DFT results

Compound, Symmetry, Method, Remark, Result
Hf2Pd2AlSb, I-42d, r2SCAN, -, ratio of bulk to shear moduli (K/G) 2.13; compressional wave velocity 4.72 km s⁻¹; shear sound velocity 2.54 km s⁻¹; v_m 2.84 km s⁻¹; Debye temperature T_D 309 K; lower limit of lattice thermal conductivity 0.73 W/m·K
Y₂Cu₃Zn₅, No. 115, r2SCAN, -, N(E_F) 0.52 per eV per atom
PaRu₃H, No. 221, r2SCAN, -, real part ε_1 of the complex permittivity for 633 nm light -2.8; imaginary part of the dielectric function at 633 nm 21
FeSb₃(PO₄)₆, No. 146, r2SCAN+U, -, stiffness matrix element C15 -1.2 GPa
EuReH₉, No. 63, r2SCAN, -, magnetic moment 0.64 μB per atom
Na₃LiTh₂Se₆, No. 12, r2SCAN+rVV10, -, d_NN(Th–Se) 2.90 Å; d_NN(Li–Se) 2.95 Å; d_NN(Na–Se) 3.00 Å
K2TcO4, C2/m, r2SCAN, -, T_MFA 8.3 K; Curie–Weiss temperature -13 K; magnon bandwidth W 5.1 meV; fastest spin-wave speed 3.5 km s⁻¹
Co2NiAlC, P4/mmm, r2SCAN, "With all its spins parallel, the crystal lies 20 meV per spin above this order in r2SCAN, which is far more than in the model. So its spins don't follow the model, and none of these values can be relied on", Curie–Weiss temperature 368 K
MgPd₂Ga₄, No. 136, r2SCAN, -, E_f -0.42 eV per atom
NiSnTe, Pmn21, r2SCAN, -, E_f -0.24 eV per atom
Eu4Cl9, C2/c, r2SCAN+rVV10, -, d_NN(Eu–Cl) 2.82 Å
Cr₂MnZn, No. 99, r2SCAN, -, interband part of Im ε(ω) at a photon energy of 3 eV 22; interband part of Im ε(ω) at a photon energy of 5 eV 9.1